{"formula": "bare Mo(110) vs. a-HfO₂ (6.7 OH/nm²)", "case": "initial uptake of tetrakis(dimethylamido)hafnium with no inhibitor, gas-phase precursor at a pressure of 10 Pa", "xc": "transition-state theory on optB88-vdW//r²SCAN+rVV10 (no better than guessing on published processes)", "remark": "r2SCAN+rVV10 missed its lab check on sticking probabilities; first steps on ideal surfaces, not a film's selectivity; one patch of a glass that a learned potential made; this approach missed its lab check on selectivity; uptake on Mo(110) may be too high", "log10 of the uptake rate ratio of Mo(110) to HfO₂ at 150 °C": 0.0, "log10 of the uptake rate ratio of Mo(110) to HfO₂ at 250 °C": 0.0, "log10 of the uptake rate ratio of Mo(110) to HfO₂ at 350 °C": 0.0}